Simulation summary

Zn substituting for Ta in 1T-TaS2 in P-3m1 (11.1% Zn) was studied in rVV10, where its density of states within about 0.4 eV of the Fermi energy equals 0.415 states/eV per atom. Within LDA, the point defect Ta_Zr⁰ in cubic Ta2Zr in Fd-3m, cubic (supercell size: 24 atoms) is found to have a density of states within about 0.4 eV of the Fermi energy of 1.686 states/eV per atom.